DFT results

Ba₃SnTe (Pnma) by r²SCAN → mass density 4.85 g/cm3, formation energy with respect to competing phases 79 meV atom⁻¹, atomization energy per atom 3.56 eV atom⁻¹
BiScTe3 (P2/c) by r2SCAN+rVV10 → mean atomic volume 32.8 A^3/atom
Ca3RuCu2 (Pnma) by r²SCAN → mean atomic volume 23.8 A^3/atom
CoC4 (Pmmm) by r2SCAN+rVV10 → mean atomic volume 7.9 A^3/atom
YAl₃S₆ (C2/c) by r2SCAN+rVV10 → ΔH_f -1.53 eV atom⁻¹
AgSbSe (P2₁/c) by r2SCAN+rVV10 → mean atomic volume 24.8 A^3/atom
AlSi₅B₂₃ (P1), (11̄0) face by r2SCAN+rVV10 → surface energy 2.11 J/m^2
YVCo3 (R-3m) by r²SCAN → mean atomic volume 15.6 A^3/atom